Simulation summary

When the reaction O-H* + SiMe3(NMe2) → O-SiMe3* + HNMe2 (first ligand exchange) on Ge(100)-(2×1), with one OH and one H on each dimer, and every OH on the same side of the row (1.28 nm² cell) is calculated with RPBE//r²SCAN+rVV10 (remark: r2SCAN+rVV10 missed its lab check on barriers), the E<sub>a</sub> from the adsorbed state is 0.92 eV, the energy of the transition state above the separated reactants is 1.05 eV, the E<sub>a</sub>,rev (from adsorbed products) is 1.29 eV and the ΔE‡_overall, largest rise from any state to a subsequent one, desorption step included is 1.05 eV.
When the ligand transfer O* + NbF5 → O-NbF4* + F*, which hands F to a top Ti atom (originally bonded to 5 O) on (110)-oriented rutile TiO<sub>2</sub> with a bare surface (lateral cell area of 1.15 nm²) is calculated with RPBE//r²SCAN+rVV10 (remark: not checked against measurements; a higher saddle may lie on the way; sensitive to the slab's thickness), the E<sub>a</sub> from the adsorbed state is -0.06 eV, the ΔE<sub>TS</sub> (relative to the separated reactants) is -0.02 eV, the E<sub>a</sub>,rev is 0.26 eV and the E<sub>a</sub>,overall (largest rise from any state to a later one) is 0.04 eV.
When the reaction H* + H* → H2(g) (recombinative desorption) at the two atoms of one dimer (Ge-H and Ge-H) on H-terminated Si<sub>0.5</sub>Ge<sub>0.5</sub>(001)-(2×1), pseudomorphically strained to Si (−2.0%) (2.36 nm² slab cell) is calculated with HSE06-D3(BJ)//r²SCAN+rVV10 (remark: r2SCAN+rVV10 missed its lab check on barriers; a higher saddle may lie on the way; one random arrangement of the alloy; other bonds change too; the surface rearranged as it relaxed), the E<sub>a</sub> is 2.26 eV and the E<sub>a</sub>,rev (from adsorbed products) is 0.91 eV.
We ran r²SCAN+rVV10 on the reaction Mg(C5H5)2(g) + H* → MgC5H5* + C5H6(g) (exchange with a surface group; the molecule's C atom bonds to the surface group's H atom, and the rest of the molecule stays on the surface) at a surface Al atom on H-terminated AlN(0001) (3/4 ML H, 1.00 nm² supercell) (remark: not checked against measurements) and found that its energy barrier measured from an intermediate is 2.24 eV and its energy of the transition state above the separated reactants is -0.11 eV.
When the reaction Si3H8(g) + H* → SiH3* + Si2H6(g) (exchange with a surface group; the molecule's Si atom gives one of its own H atoms to the leaving group, and takes the surface's) at a surface Si atom on H/Si(001)-(2×1) with one subsurface C atom under the active site (2.36 nm² slab cell) is calculated with r²SCAN+rVV10 (remark: not checked against measurements; a lower path may exist; the saddle covers only part of the step), the E<sub>a</sub> from the adsorbed state is 1.82 eV, the energy of the transition state above the separated reactants is 1.40 eV, the E<sub>a</sub>,rev (from adsorbed products) is 1.78 eV and the ΔE‡_overall, largest rise from any state to a subsequent one, desorption step included is 1.82 eV.
We ran ωB97M-V//r²SCAN+rVV10 on the etch step *In + *OH + HF(g) → *In-F + H2O(g) (HF turning OH into H2O, with its F going to In) on OH-covered amorphous InGaZnO<sub>4</sub> (6.9 nm⁻²) (lateral cell area of 1.16 nm²) (remark: not checked against measurements; a higher saddle may lie on the way; one patch of a glass that a learned potential made; the saddle covers only a later part of the step; the surface is metastable, as it has a lower form) and found that its activation energy from the initial state is 0.00 eV, its ΔE<sub>TS</sub> (relative to the separated reactants) is -0.90 eV and its max_(i<j) (E<sub>j</sub> − E<sub>i</sub>) along the reaction path, including desorption is 0.59 eV.
We ran r²SCAN+rVV10 on the reaction Si-O + H2O → Si-OH + H-O of one molecule with one Si-O bond in non-crystalline Si<sub>2</sub>N<sub>2</sub>O (attack at the Si of one SiO1N3 unit, 1.64 Å bond taken as typical, leaving O shared by 2 Si with a bridging angle of 114°) (remark: barely checked against measurements; a learned potential made the glass; other bonds change too; probably about 0.2 eV too low, to judge by coupled cluster on molecules; includes the molecule's move from another atom, where it may react more easily; the attacked bond doesn't fully break) and found that its transition-state energy above the molecule's lowest state beside the bond is 2.13 eV.
When the reaction Hthd → thd* + H* (by O-H scission, opening one of the surface's Si-O bonds; Hthd = 2,2,6,6-tetramethyl-3,5-heptanedione (enol)) on methylated amorphous SiO<sub>2</sub> with 2.8 Si-CH<sub>3</sub>/nm² and 1.4 OH/nm² (model of SiOCH) (lateral cell area: 1.45 nm²) is calculated with r²SCAN+rVV10 (remark: this method missed its lab check on barriers; one patch of a glass that a learned potential made; the slab may have a lower form), the activation barrier relative to the adsorbed state is 1.65 eV and the saddle-point energy relative to the isolated reactants is 0.57 eV.
When the ligand transfer F* + SiCl4 → Cl* + SiFCl3, which hands Cl to a top Hf atom (originally bonded to 6 F) on HfF<sub>4</sub> surface with (100) orientation (lateral cell area of 1.52 nm²) is calculated with RPBE//r²SCAN+rVV10 (remark: r2SCAN+rVV10 missed its lab check on barriers), the E<sub>a</sub> from the adsorbed state is 0.80 eV, the ΔE<sub>TS</sub> (relative to the separated reactants) is 1.44 eV, the reverse activation barrier relative to the adsorbed products is 0.61 eV and the max_(i<j) (E<sub>j</sub> − E<sub>i</sub>) along the reaction path, including desorption is 1.44 eV.
We ran RPBE//r²SCAN+rVV10 on the etch step CH3F(g) → CH3 (on 1 O) + F (on 1 Mg) (CH3F breaking its C-F bond) on uncovered MgO (100) crystal face (periodic slab with a lateral area of 1.41 nm²) (remark: not checked against measurements) and found that its E<sub>a</sub> (from the adsorbed state) is 2.20 eV, its ΔE<sub>TS</sub> vs. isolated reactants is 2.26 eV, its activation energy of the reverse reaction is 2.04 eV and its overall activation barrier ΔE‡ (largest uphill difference between any state and a subsequent one) is 2.26 eV.
When the reaction PhPO3H2 → C6H6O3P* + H* (by O-H scission; PhPO3H2 = phenylphosphonic acid) on bare (110) face of tungsten (lateral cell area: 1.13 nm²) is calculated with RPBE//r²SCAN+rVV10 (remark: r2SCAN+rVV10 missed its lab check on barriers), the activation barrier relative to the adsorbed state is 0.21 eV and the saddle-point energy relative to the isolated reactants is -1.41 eV.
We ran r²SCAN+rVV10 on the reaction NH3 → NH2* + H* (dissociative adsorption) on Mo(110) surface, no adsorbates or surface termination groups (1.12 nm² slab cell) (remark: this method missed its lab check on barriers) and found that its E<sub>a</sub> from the adsorbed state is 0.77 eV, its energy of the transition state above the separated reactants is -0.44 eV and its reverse reaction barrier is 1.60 eV.
When the reaction SiHMe3 → SiMe3* + H* (dissociative adsorption) on bare Ru(0001) (1.01 nm² cell) is calculated with r²SCAN+rVV10 (remark: this method missed its lab check on barriers; no saddle was found), the activation energy from the start of the reaction path is 0.00 eV.
We ran optB88-vdW//r²SCAN+rVV10 on the reaction C4H12NOSi* + H2 → C4H13NOSi + H* at a full inhibitor layer of bis(dimethylamino)dimethylsilane (bound by SiMe2(NMe2)2 + H* → SiC4H12N* + C2H7N; 1.8 per nm²) on amorphous Al2O3 with 7.2 OH per nm² (1.11 nm² cell) (remark: r2SCAN+rVV10 missed its lab check on layers' densities and losses; an unconfirmed saddle; one patch of a glass that a learned potential made; the slab has a lower form) and found that its activation barrier relative to the adsorbed state is 1.96 eV and its saddle-point energy relative to the isolated reactants is 1.85 eV.
We ran HSE06-D3(BJ)//r²SCAN+rVV10 on the reaction F* + RuO4 → RuO4F* (bound by one of its O in the place of that F) on non-crystalline Si<sub>3</sub>N<sub>4</sub> with areal densities of 4.3 F and 4.3 NH per square nanometre (lateral cell area: 1.16 nm²) (remark: r2SCAN+rVV10 missed its lab check on barriers; a higher saddle may lie on the way; its edge-sharing tetrahedra may be unusually reactive; one patch of a glass that a learned potential made; the slab has a lower form) and found that its activation barrier relative to the adsorbed state is 1.71 eV and its saddle-point energy relative to the isolated reactants is 1.09 eV.
We ran RPBE//r²SCAN+rVV10 on the reaction InCH3(g) + NH2* → NH(InH(CH3))* (insertion in a surface bond) at a surface Ga atom on otherwise H-covered GaN(0001) (H on three top atoms in four, a neighbouring Ga bears H, 1.05 nm² cell) (remark: not checked against measurements; the surface rearranged as it relaxed) and found that its E<sub>a</sub> from the adsorbed state is 2.91 eV, its energy of the transition state above the separated reactants is 1.17 eV and its reverse reaction barrier is 1.69 eV.
We ran rev-vdW-DF2//r²SCAN+rVV10 on the etch step CF4(g) → CF3 (on 1 Cu) + F (on 3 Cu) (CF4 breaking its C-F bond) on Cu(111) at zero adsorbate coverage (lateral cell area of 0.88 nm²) (remark: not checked against measurements) and found that its E<sub>a</sub> from the adsorbed state is 1.82 eV, its ΔE<sub>TS</sub> (relative to the separated reactants) is 1.70 eV, its E<sub>a</sub>,rev is 1.48 eV and its E<sub>a</sub>,overall (largest rise from any state to a later one) is 1.82 eV.
We ran ωB97M-V//r²SCAN+rVV10 with a CCSD(T) cluster correction on the etch step (*Si)3SiH + H2O(g) + H2O(g) → (*Si)3Si(OH) + H2(g) + H2O(g) (H2O replacing H, with a second H2O as the proton's relay) on H-terminated Si(111) with one H per top-layer Si atom (lateral cell area of 1.15 nm²) (remark: r2SCAN+rVV10 missed its lab check on barriers) and found that its E<sub>a</sub> from the adsorbed state is 1.57 eV, its ΔE<sub>TS</sub> (relative to the separated reactants) is 1.12 eV, its reverse activation barrier relative to the adsorbed products is 1.97 eV and its max_(i<j) (E<sub>j</sub> − E<sub>i</sub>) along the reaction path, including desorption is 1.57 eV.
We ran rev-vdW-DF2 on r²SCAN+rVV10 geometries on the reaction Hf-O + H2O → Hf-OH + H-O of one molecule with one Hf-O bond in non-crystalline HfSiO<sub>4</sub> (scission of a representative 2.07 Å bond, with 6 O around the attacked hafnium and 3 Hf around the leaving oxygen, whose other bonds lie 98° and 138° from it) (remark: barely checked against measurements; a learned potential made the glass; other bonds change too; probably about 0.2 eV too low, to judge by coupled cluster on molecules; the search is unsure in glasses with a metal; includes the molecule's move from another atom, where it may react more easily; the attacked bond doesn't fully break) and found that its transition-state energy above the molecule's lowest state beside the bond is 1.43 eV.
We ran RPBE//r²SCAN+rVV10 on the reaction HfCl4 → HfCl3* + Cl* (dissociative adsorption) on β-Ga<sub>2</sub>O<sub>3</sub>(010), bare (1.37 nm² slab cell) (remark: r2SCAN+rVV10 missed its lab check on barriers) and found that its E<sub>a</sub> from the adsorbed state is 0.14 eV, its energy of the transition state above the separated reactants is -1.69 eV and its reverse reaction barrier is 0.35 eV.
We ran RPBE//r²SCAN+rVV10 on the reaction BH3(g) + H* → BH2* + H2(g) (exchange with a surface group; the two bonds swap partners) at a surface Si atom on H/Si(001)-(2×1) with one subsurface P atom under the active site (2.36 nm² slab cell) (remark: not checked against measurements; a higher saddle may lie on the way; the saddle covers only a later part of the step) and found that its E<sub>a</sub> from the adsorbed state is 0.52 eV and its energy of the transition state above the separated reactants is 0.08 eV.
We ran r²SCAN+rVV10 on the reaction Ga(CH3)3(g) → Ga(CH3)2* + CH3* (dissociative adsorption; Ga(CH3)2 goes to the P atom and CH3 to the In atom) at the two atoms of one dimer (bare In and bare P) on clean InP(001)-(2×4) in the mixed-dimer model (2.77 nm² slab cell) (remark: this method missed its lab check on barriers; no saddle was found; the barrier from the intact adsorbed state is unknown) and found that its activation energy from the start of the reaction path is 0.00 eV.
We ran r²SCAN+rVV10 on the reaction Ru(acac)3 → Ru(acac)2* + acac* (Ru(acac)3 = tris(acetylacetonato)ruthenium) on amorphous Ta<sub>2</sub>O<sub>5</sub> with 4.7×10¹⁴ OH/cm² (lateral cell area: 1.27 nm²) (remark: this method missed its lab check on barriers; a lower path may exist; crowded by its periodic images; one patch of a glass that a learned potential made; other bonds change too; the saddle may be that of another motion; the slab has a lower form) and found that its activation barrier relative to the adsorbed state is 2.51 eV and its saddle-point energy relative to the isolated reactants is 0.59 eV.
We ran rev-vdW-DF2//r²SCAN+rVV10 on the etch step *HfF5 + *O + HF(g) + HF(g) → *HfF5-F + *O-H + HF(g) (HF splitting its H-F bond over HfF5 and O, with a second HF as the proton's relay) on fluorinated (-111) facet of m-HfO<sub>2</sub> carrying 18.3 F per square nanometre (lateral cell area of 1.31 nm²) (remark: not checked against measurements; other bonds change too; the barrier may be largely the molecule's release from another site; the surface is metastable, as it has a lower form) and found that its E<sub>a</sub> from the adsorbed state is 1.16 eV, its ΔE<sub>TS</sub> (relative to the separated reactants) is -0.06 eV and its max_(i<j) (E<sub>j</sub> − E<sub>i</sub>) along the reaction path, including desorption is 1.52 eV.
When the reaction BH3(g) → BH2* + H* (dissociative adsorption; BH2 goes to the Ge atom and H to the Si atom) at the two atoms of one dimer (bare Si and bare Ge) on clean Si<sub>0.75</sub>Ge<sub>0.25</sub>(001)-(2×1) with a<sub>in</sub>-plane = a_Si (ε = −1.0%) (2.36 nm² slab cell) is calculated with r²SCAN+rVV10 (remark: this method missed its lab check on barriers; one random arrangement of the alloy), the E<sub>a</sub> from the adsorbed state is 0.13 eV and the energy of the transition state above the separated reactants is -1.71 eV.